Simulation summary

With PBEsol, we obtain for Si: silicon with 1 Cu and 1 Li added, in charge state +1, structure 62d8dd an energy referenced to the starting point of -1.46 eV.
With PBEsol, we obtain for HfO2: polar orthorhombic HfO2 with 1 N, 1 Ti and 1 H added, and 1 Hf and 2 O removed, in charge state +2, structure 949fc3 an energy referenced to the starting point of -0.41 eV.